Computed values

| Formula | Symmetry | Theory | Result |
|---|---|---|---|
| C2H5Cl | P21/c, no. 14 | r2SCAN+rVV10 | elastic stiffness constant C44 5.5 GPa; elastic stiffness constant C55 6.4 GPa; elastic stiffness constant C66 3.7 GPa; elastic stiffness constant C15 0.4 GPa; elastic stiffness constant C25 3.4 GPa; elastic stiffness constant C35 -1.7 GPa |
| BiSbF8 | P21/m, no. 11 | r2SCAN+rVV10 | elastic stiffness constant C11 46.0 GPa; elastic stiffness constant C12 24.5 GPa; elastic stiffness constant C13 29.9 GPa; elastic stiffness constant C22 57.6 GPa; elastic stiffness constant C23 31.3 GPa; elastic stiffness constant C33 74.1 GPa |
| SmCrB4 | Pbam, no. 55 | DFT (r2SCAN) | elastic stiffness constant C11 493 GPa; elastic stiffness constant C12 53.0 GPa; elastic stiffness constant C13 78.0 GPa; elastic stiffness constant C22 490 GPa; elastic stiffness constant C23 83.2 GPa; elastic stiffness constant C33 377 GPa |
| Sr3WO6 | P21/c | DFT (r2SCAN) | elastic stiffness constant C44 57.3 GPa; elastic stiffness constant C55 49.1 GPa; elastic stiffness constant C66 61.9 GPa; elastic stiffness constant C15 2.6 GPa; elastic stiffness constant C25 -16.4 GPa; elastic stiffness constant C35 18.6 GPa |
| Pa2SnS6 | C2/c | r2SCAN+rVV10 | elastic stiffness constant C46 -5.5 GPa |
| La2ZnCrO6 | P-1 | r2SCAN+U | elastic stiffness constant C44 67.3 GPa; elastic stiffness constant C55 77.2 GPa; elastic stiffness constant C66 75.7 GPa; elastic stiffness constant C14 17.2 GPa; elastic stiffness constant C15 -26.3 GPa; elastic stiffness constant C16 0.8 GPa |
| La6In5Sn | Cmmm, no. 65 | DFT (r2SCAN) | elastic stiffness constant C11 85.6 GPa; elastic stiffness constant C12 19.3 GPa; elastic stiffness constant C13 49.3 GPa; elastic stiffness constant C22 84.0 GPa; elastic stiffness constant C23 48.4 GPa; elastic stiffness constant C33 54.8 GPa |
| SrGaO(BO3) | Pccn, no. 56 | DFT (r2SCAN) | elastic stiffness constant C44 17.3 GPa; elastic stiffness constant C55 33.5 GPa; elastic stiffness constant C66 23.2 GPa |
| Sr3Cu2Al9 | Immm, no. 71 | DFT (r2SCAN) | elastic stiffness constant C11 128 GPa; elastic stiffness constant C12 41.0 GPa; elastic stiffness constant C13 27.8 GPa; elastic stiffness constant C22 79.4 GPa; elastic stiffness constant C23 37.2 GPa; elastic stiffness constant C33 119 GPa |
| LaSc4Au5 | P4/mmm, no. 123 | DFT (r2SCAN) | elastic stiffness constant C11 138 GPa; elastic stiffness constant C12 86.1 GPa; elastic stiffness constant C13 86.3 GPa; elastic stiffness constant C33 160 GPa; elastic stiffness constant C44 41.5 GPa; elastic stiffness constant C66 48.9 GPa |
| Fe2CrTi3(PO4)6 | P1, no. 1 | r2SCAN+U | elastic stiffness constant C11 197 GPa; elastic stiffness constant C12 114 GPa; elastic stiffness constant C13 111 GPa; elastic stiffness constant C22 208 GPa; elastic stiffness constant C23 108 GPa; elastic stiffness constant C33 222 GPa |
| MgGa2S4 | C2/c, no. 15 | DFT (r2SCAN) | elastic stiffness constant C44 33.3 GPa; elastic stiffness constant C55 21.4 GPa; elastic stiffness constant C66 29.5 GPa; elastic stiffness constant C15 -0.4 GPa; elastic stiffness constant C25 -11.1 GPa; elastic stiffness constant C35 -11.5 GPa |